Formula	System	Functional	Remark	Result
dimerized Si₀.₅Ge₀.₅(100)-(2×1) with all dimer atoms singly capped by hydrogen	etch step (*Ge)(*Si)Ge(OH)2 + H2O(g) → (*Si)Ge(OH)3 + *GeH (H2O breaking the Ge-Ge back bond; once the site has reacted with 1 H2O), at the Ge that starts bonded to O at 1.79, O at 1.80, Si at 2.40 and Ge at 2.44 Å, whose 2.44 Å bond breaks, 1.22 nm² cell	transition-state theory on HSE06-D3(BJ)//r2SCAN+rVV10	r2SCAN+rVV10 missed its lab check on barriers; one random arrangement of the alloy	log₁₀[r(1 Torr, 25 °C)/s⁻¹] for reaction from the gas phase (r per free site) -18.6; log₁₀[r(1 Torr, 250 °C)/s⁻¹] for reaction from the gas phase (r per free site) -9.7; log₁₀[r(1 Torr, 600 °C)/s⁻¹] for reaction from the gas phase (r per free site) -4.8; decadic logarithm of the barrier-crossing rate constant in s⁻¹ from the adsorbed state at 25 °C -15.0; decadic logarithm of the barrier-crossing rate constant in s⁻¹ from the adsorbed state at 250 °C -3.2; decadic logarithm of the barrier-crossing rate constant in s⁻¹ from the adsorbed state at 600 °C 3.1
hydroxylated (101) surface of α-cristobalite SiO₂, 4.9 OH nm⁻², all single silanols	reaction O-VO(OiPr)2* + H2O → O-V(OH)2(OiPr)2* (addition across a double bond; following O-H* + VO(OiPr)3 → O-VO(OiPr)2* + iPrOH; the grafted V is bonded to one O of the surface), 1.63 nm² cell	transition-state theory on rev-vdW-DF2//r2SCAN+rVV10	not checked against measurements; a higher saddle may lie on the way	log10 of the gas-surface reaction rate in s⁻¹ per free site at a reactant gas pressure of 1 Torr and 100 °C -3.1; log10 of the gas-surface reaction rate in s⁻¹ per free site at a reactant gas pressure of 1 Torr and 200 °C -2.2; log10 of the gas-surface reaction rate in s⁻¹ per free site at a reactant gas pressure of 1 Torr and 300 °C -1.7; log10 of the gas-surface reaction rate in s⁻¹ per free site at a reactant gas pressure of 1 Torr and 400 °C -1.3; log k (base 10, s⁻¹) referenced to the adsorbed state, T = 100 °C -0.6; log k (base 10, s⁻¹) referenced to the adsorbed state, T = 200 °C 1.9
Si(100)-(2×1), with one H on each dimer atom	etch step (*Si)2(*SiH)Si• + CHF3(g) → (*Si)2(*SiH)SiF + CHF2(g) (the dangling bond taking F from CHF3), 1.18 nm² cell	transition-state theory on r2SCAN+rVV10	this method missed its lab check on barriers; semilocal DFT tends to lower or remove radicals' barriers	log₁₀[r(1 Torr, 25 °C)/s⁻¹] for reaction from the gas phase (r per free site) -13.7; log₁₀[r(1 Torr, 250 °C)/s⁻¹] for reaction from the gas phase (r per free site) -6.5; log₁₀[r(1 Torr, 600 °C)/s⁻¹] for reaction from the gas phase (r per free site) -2.4; decadic logarithm of the barrier-crossing rate constant in s⁻¹ from the adsorbed state at 25 °C -6.1; decadic logarithm of the barrier-crossing rate constant in s⁻¹ from the adsorbed state at 250 °C 2.1
otherwise H-covered 4H-SiC(11-20)	reaction H(g) + CH3* → CH4(g) (abstraction by a radical) at a surface Si atom, a neighbouring C bears H, 1.07 nm² cell	transition-state theory on HSE06-D3(BJ)//r2SCAN+rVV10 with a CCSD(T) cluster correction	r2SCAN+rVV10 missed its lab check on barriers	log10 of the gas-surface reaction rate in s⁻¹ per free site at a reactant gas pressure of 1 Torr and 1100 °C 1.2; log10 of the gas-surface reaction rate in s⁻¹ per free site at a reactant gas pressure of 1 Torr and 1350 °C 1.8; log10 of the gas-surface reaction rate in s⁻¹ per free site at a reactant gas pressure of 1 Torr and 1600 °C 2.3
Ge(111), with one H on each top Ge atom	etch step (*Ge)GeH3 + H2O(g) → *GeH + GeH3(OH)(g) (H2O breaking the last Ge-Ge back bond), 1.25 nm² cell	transition-state theory on RPBE//r2SCAN+rVV10	r2SCAN+rVV10 missed its lab check on barriers	log₁₀[r(1 Torr, 25 °C)/s⁻¹] for reaction from the gas phase (r per free site) -27.1; log₁₀[r(1 Torr, 250 °C)/s⁻¹] for reaction from the gas phase (r per free site) -14.8; log₁₀[r(1 Torr, 600 °C)/s⁻¹] for reaction from the gas phase (r per free site) -8.1
bare (110) facet of InP	etch step PF3(g) → F (on 1 In) + PF2 (on 1 P) (PF3 breaking its P-F bond), 1.47 nm² cell	transition-state theory on ωB97M-V//r2SCAN+rVV10	not checked against measurements; the saddle may be that of another motion	log10 of the rate of passing over the activation barrier in s⁻¹ per available site, gas reactant at 1 Torr, 25 °C -2.5; log10 of the rate of passing over the activation barrier in s⁻¹ per available site, gas reactant at 1 Torr, 250 °C -0.8; log10 of the rate of passing over the activation barrier in s⁻¹ per available site, gas reactant at 1 Torr, 600 °C 0.3; common logarithm of the elementary-step rate constant in s⁻¹ at 25 °C, referenced to the adsorbed state 2.3; common logarithm of the elementary-step rate constant in s⁻¹ at 250 °C, referenced to the adsorbed state 6.5; common logarithm of the elementary-step rate constant in s⁻¹ at 600 °C, referenced to the adsorbed state 8.7
β-Si₃N₄(10-10) with 4.5 × 10¹⁴ NH₂/cm² and 4.5 × 10¹⁴ NH/cm²	etch step (*N)3SiF + HCl(g) → (*N)2SiClF + *NH (HCl breaking the Si-N back bond), 1.32 nm² cell	transition-state theory on HSE06-D3(BJ)//r2SCAN+rVV10	r2SCAN+rVV10 missed its lab check on barriers; a higher saddle may lie on the way	log₁₀[r(1 Torr, 600 °C)/s⁻¹] for reaction from the gas phase (r per free site) -3.4
LiF(100)	ligand transfer F* + BCl3 → Cl* + BFCl2, which hands Cl to a top Li atom (originally bonded to 5 F), 1.18 nm² cell	transition-state theory on ωB97M-V//r2SCAN+rVV10	r2SCAN+rVV10 missed its lab check on barriers; a lower path may exist; the saddle may be that of another motion	log10 of the rate of passing over the activation barrier in s⁻¹ per available site, gas reactant at 1 Torr, 150 °C 3.6; log10 of the rate of passing over the activation barrier in s⁻¹ per available site, gas reactant at 1 Torr, 250 °C 3.1; log10 of the rate of passing over the activation barrier in s⁻¹ per available site, gas reactant at 1 Torr, 350 °C 2.9; common logarithm of the elementary-step rate constant in s⁻¹ at 150 °C, referenced to the adsorbed state 6.0; common logarithm of the elementary-step rate constant in s⁻¹ at 250 °C, referenced to the adsorbed state 7.3; common logarithm of the elementary-step rate constant in s⁻¹ at 350 °C, referenced to the adsorbed state 8.1
a-Si₂N₂O (1.7 NH₂ nm⁻², 3.4 OH nm⁻², 3.4 NH nm⁻²)	etch step (*N)(*O)2Si(OH) + H2O(g) → (*N)(*O)Si(OH)2 + *OH (H2O breaking the Si-O back bond), at the Si that starts bonded to O at 1.62, O at 1.63, O at 1.63 and N at 1.71 Å, whose 1.63 Å bond breaks, 1.18 nm² cell	transition-state theory on r2SCAN+rVV10	this method missed its lab check on barriers; a higher saddle may lie on the way; its edge-sharing tetrahedra may be unusually reactive; one patch of a glass that a learned potential made; one site of one small amorphous model; the surface is metastable, as it has a lower form	log₁₀[r(1 Torr, 250 °C)/s⁻¹] for reaction from the gas phase (r per free site) -4.9; log₁₀[r(1 Torr, 600 °C)/s⁻¹] for reaction from the gas phase (r per free site) -2.1; decadic logarithm of the barrier-crossing rate constant in s⁻¹ from the adsorbed state at 25 °C -14.0; decadic logarithm of the barrier-crossing rate constant in s⁻¹ from the adsorbed state at 250 °C -2.4; decadic logarithm of the barrier-crossing rate constant in s⁻¹ from the adsorbed state at 600 °C 3.8
pristine GaP(110)	reaction H2Se(g) → SeH* + H* (dissociative adsorption; SeH goes to the Ga atom and H to the P atom) at two bonded surface atoms (bare Ga and bare P), 1.25 nm² cell	transition-state theory on rev-vdW-DF2//r2SCAN+rVV10	r2SCAN+rVV10 missed its lab check on barriers	log10 of the pseudo-first-order rate constant (s⁻¹) for reaction of a free site with the gas at 1 Torr and 400 °C 4.2; log10 of the pseudo-first-order rate constant (s⁻¹) for reaction of a free site with the gas at 1 Torr and 550 °C 3.9; log10 of the pseudo-first-order rate constant (s⁻¹) for reaction of a free site with the gas at 1 Torr and 700 °C 3.7; decadic logarithm of the unimolecular rate constant (s⁻¹) for reaction of the adsorbed complex at 400 °C 8.6; decadic logarithm of the unimolecular rate constant (s⁻¹) for reaction of the adsorbed complex at 550 °C 9.5; decadic logarithm of the unimolecular rate constant (s⁻¹) for reaction of the adsorbed complex at 700 °C 10.1
bare anatase TiO2(001)	etch step NF3(g) → 2 F (each on 1 Ti) + NF (on 1 O), with the surface's Ti-O and Ti-O parted (NF3 breaking its N-F bond), 1.28 nm² cell	transition-state theory on RPBE//r2SCAN+rVV10	not checked against measurements; the surface is metastable, as it has a lower form	log10 of the rate of passing over the activation barrier in s⁻¹ per available site, gas reactant at 1 Torr, 25 °C -9.3; log10 of the rate of passing over the activation barrier in s⁻¹ per available site, gas reactant at 1 Torr, 250 °C -4.8; log10 of the rate of passing over the activation barrier in s⁻¹ per available site, gas reactant at 1 Torr, 600 °C -2.2
clean a-Al₂O₃	ligand transfer O* + CF4 → O-CF3* + F*, which hands F to a top Al atom (originally bonded to 3 O), 1.11 nm² cell	transition-state theory on r2SCAN+rVV10	not checked against measurements; one patch of a glass that a learned potential made	log10 of the rate of passing over the activation barrier in s⁻¹ per available site, gas reactant at 1 Torr, 150 °C -12.1; log10 of the rate of passing over the activation barrier in s⁻¹ per available site, gas reactant at 1 Torr, 250 °C -9.3; log10 of the rate of passing over the activation barrier in s⁻¹ per available site, gas reactant at 1 Torr, 350 °C -7.4; common logarithm of the elementary-step rate constant in s⁻¹ at 150 °C, referenced to the adsorbed state -5.1; common logarithm of the elementary-step rate constant in s⁻¹ at 250 °C, referenced to the adsorbed state -1.8; common logarithm of the elementary-step rate constant in s⁻¹ at 350 °C, referenced to the adsorbed state 0.4
ZrF₄ (β polymorph), (-111) surface	ligand transfer F* + AlCl(CH3)2 → CH3* + AlFCl(CH3), which hands CH3 to a top Zr atom (originally bonded to 6 F), 1.80 nm² cell	transition-state theory on HSE06-D3(BJ)//r2SCAN+rVV10	r2SCAN+rVV10 missed its lab check on barriers; a higher saddle may lie on the way; a lower path may exist; the barrier may be largely the molecule's release from another site; the products lie above the transition state	log10 of the rate of passing over the activation barrier in s⁻¹ per available site, gas reactant at 1 Torr, 350 °C 3.8; common logarithm of the elementary-step rate constant in s⁻¹ at 150 °C, referenced to the adsorbed state 5.2; common logarithm of the elementary-step rate constant in s⁻¹ at 250 °C, referenced to the adsorbed state 6.4; common logarithm of the elementary-step rate constant in s⁻¹ at 350 °C, referenced to the adsorbed state 7.2
amorphous form of HfF₄	ligand transfer F* + CCl4 → Cl* + CFCl3, which hands Cl to a top Hf atom (originally bonded to 6 F), 1.39 nm² cell	transition-state theory on rev-vdW-DF2//r2SCAN+rVV10	r2SCAN+rVV10 missed its lab check on barriers; one site of one small amorphous model; the saddle may be that of another motion	log10 of the rate of passing over the activation barrier in s⁻¹ per available site, gas reactant at 1 Torr, 150 °C -2.0; log10 of the rate of passing over the activation barrier in s⁻¹ per available site, gas reactant at 1 Torr, 250 °C -1.3; log10 of the rate of passing over the activation barrier in s⁻¹ per available site, gas reactant at 1 Torr, 350 °C -0.9; common logarithm of the elementary-step rate constant in s⁻¹ at 150 °C, referenced to the adsorbed state 5.6; common logarithm of the elementary-step rate constant in s⁻¹ at 250 °C, referenced to the adsorbed state 6.8; common logarithm of the elementary-step rate constant in s⁻¹ at 350 °C, referenced to the adsorbed state 7.7
fluorinated monoclinic HfO2(-111), with 18.3 F per nm²	ligand transfer F* + AlCl2(CH3) → Cl* + AlFCl(CH3), which hands Cl to a top Hf atom (originally bonded to 5 F and 3 O), 1.31 nm² cell	transition-state theory on rev-vdW-DF2//r2SCAN+rVV10	r2SCAN+rVV10 missed its lab check on barriers; a higher saddle may lie on the way; a lower path may exist; other bonds change too; the barrier may be largely the molecule's release from another site; the products lie above the transition state; the starting site has a lower form; the surface is metastable, as it has a lower form	log10 of the rate of passing over the activation barrier in s⁻¹ per available site, gas reactant at 1 Torr, 150 °C -6.3; log10 of the rate of passing over the activation barrier in s⁻¹ per available site, gas reactant at 1 Torr, 250 °C -5.3; log10 of the rate of passing over the activation barrier in s⁻¹ per available site, gas reactant at 1 Torr, 350 °C -4.5; common logarithm of the elementary-step rate constant in s⁻¹ at 150 °C, referenced to the adsorbed state -5.5; common logarithm of the elementary-step rate constant in s⁻¹ at 250 °C, referenced to the adsorbed state -2.1; common logarithm of the elementary-step rate constant in s⁻¹ at 350 °C, referenced to the adsorbed state 0.2
otherwise H-covered Ge(001) with a (2×1) reconstruction	reaction SiH3Cl(g) → SiH3* + Cl* (dissociative adsorption; SiH3 goes to the Ge atom and Cl to the Sn atom) at neighbouring atoms of two dimers in one row (bare Ge and bare Sn), 2.56 nm² cell	transition-state theory on HSE06-D3(BJ)//r2SCAN+rVV10 with a ωB97M-V cluster correction	r2SCAN+rVV10 missed its lab check on barriers	log10 of the gas-surface reaction rate in s⁻¹ per free site at a reactant gas pressure of 1 Torr and 300 °C 1.0; log10 of the gas-surface reaction rate in s⁻¹ per free site at a reactant gas pressure of 1 Torr and 400 °C 1.2; log10 of the gas-surface reaction rate in s⁻¹ per free site at a reactant gas pressure of 1 Torr and 500 °C 1.3; log k (base 10, s⁻¹) referenced to the adsorbed state, T = 300 °C 6.7; log k (base 10, s⁻¹) referenced to the adsorbed state, T = 400 °C 7.5; log k (base 10, s⁻¹) referenced to the adsorbed state, T = 500 °C 8.0